3C-GaP, defect pair of tellurium incorporated on the phosphorus sublattice and a vacant gallium site, charge +1, spin 3/2, about C3v symmetry, nucleus: Ga with 4 P at 2.35 to 2.37 Å, 2.36 Å from the atom with the most spin, mean of 3 alike / HSE (remark: the ground state is unsure) / net spin on the atom (in its Voronoi cell) 0.014 electrons / net s spin on the atom (in its PAW sphere) -0.003 electrons / net p spin on the atom (in its PAW sphere) 0.002 electrons / net d spin on the atom (in its PAW sphere) 0.012 electrons